Formula & Theory & r(Ti–N) within the adsorbate [Å] & max. C-N bond length (adsorbate) [Å] \\
\hline
Ti(CH₃NCH₂) adsorbed on an aluminum-terminated γ-TiAl(110) slab & rev-vdW-DF2 & 2.07 & 1.46 \\